r²SCAN gives AuCu₂In₂Ni(112̄0) in P3m1 (slab thickness = 4.4 Å) a vacuum work function of 4.39 eV. MACE-MPA-0 (machine-learned potential) gives neutral interstitial Hf (Hfᵢ) in Hf₂O₆Th in P3̄1m (27-atom supercell, referenced to the pure elements) an energy of formation of 4.02 eV.